When Pd5AuAl (P4/mmm) is calculated with r2SCAN, the mean Bader basin volume (Pd) is 17.5 Å³, the mean Bader basin volume (Au) is 17.8 Å³ and the mean Bader basin volume (Al) is 5.3 Å³.
We ran r2SCAN on VCuZnAl (P4mm) and found that its electrons per atom (filled shells, V 3d) is 4.1, its band centre from the Fermi level (filled shells, V 3d) is -1.81 eV, its electrons per atom (filled shells, Cu 3d) is 9.8, its band centre from the Fermi level (filled shells, Cu 3d) is -3.87 eV, its electrons per atom (filled shells, Zn 3d) is 10 and its band centre from the Fermi level (filled shells, Zn 3d) is -7.68 eV.
When Zr3Cu (Imm2) is calculated with r2SCAN, the width of hyperbolic range is 0.00 eV and the mean interband ε2 from 800 to 2500 nm is 52.
When Ga1 Ni1 Pt1 (Pnma, #62) is calculated with r2SCAN, the interband ε2 (3 eV) is 11 and the interband ε2 (5 eV) is 7.0.